Computed values

Crystal; Symmetry; System; Theory; Remark; Electron work function [eV]
C3 Hf2 Zr1; Immm; (001) slab, 19.8 Å film; GGA-PBE; -; 3.59
Cu3Au-type PtCu3; -; (111) slab, 8.6 Å film; GGA-PBE; -; 4.97
ordered SnSi1.5Ge1.5C; R3m; (11-20) slab, 5.6 Å film; r²SCAN; -; 4.80
C3 Hf1 Ta2; P-3m1; (10-10) slab, 5.5 Å film; GGA-PBEsol; -; 4.58
Ge1 Ni1 Ti1; Pnma; (100) slab, 9.3 Å film; GGA-PBEsol; -; 2.97
Ni1 Ti2; -; film with its surfaces parallel to the (111) planes, about 10 Å thick, with Mo for the outermost Ti; GGA-PBE; -; 4.46
As1 Bi1; -; film with its surfaces parallel to the (100) planes, about 11 Å thick, with Sb for the outermost As; r²SCAN; -; 4.13
C1 Ti1 W1; P3m1; (11-20) slab, 6.0 Å film; GGA-PBEsol; -; 3.74
L1₂-ordered AgPt3; -; (111) slab, 9.1 Å film; GGA-PBEsol; -; 5.43
L12 LiAl3; -; (111) slab, 11.6 Å film; GGA-PBE; -; 3.94
VWS2Se2; -; Fe substituting for W in a sheet, 25% Fe; r²SCAN; doubtful; 5.81
As2 Mn1 Nb1; -; film with its surfaces parallel to the (10-10) planes, about 9 Å thick; GGA-PBE; -; 4.74